Computed values

[HISS] silicon, defect pair of a vacancy and a substitutional Ge atom, net spin 0 μB at charge 0 and 1 μB at charge -1, in a metastable form at charge -1 (remark: the spin is unsure; a lower electronic state was found; such values missed their lab check): relaxation energy (charge 0, from the geometry of charge -1) = 0.27 eV, Huang Rhys factor (charge 0, from the geometry of charge -1) = 20, effective phonon energy (charge 0, along the 0/-1 configuration coordinate) = 13 meV, relaxation energy (charge -1, from the geometry of charge 0) = 0.26 eV, Huang Rhys factor (charge -1, from the geometry of charge 0) = 20, effective phonon energy (charge -1, along the 0/-1 configuration coordinate) = 13 meV